- amorphous InGaZnO4 generated with a cooling rate of 3 K/ps, In atom (bonded to 6 O; to 5 O without the defect; 3.60 Å from the defect) at interstitial H (charge -1; as a hydroxyl; nearest metals Zn at 2.5 Å, Zn at 2.6 Å, Ga at 2.7 Å, Zn at 2.8 Å and Ga at 3.2 Å): r2SCAN (remark: such values missed their lab check, which had only other elements; a learned potential made the glass; metals trap two of the electrons, and in HSE06 such forms are almost never as stable as charge +1; includes a lasting rearrangement of the glass) indium-115 quadrupolar coupling C_Q -148 MHz, EFG asymmetry parameter η 0.39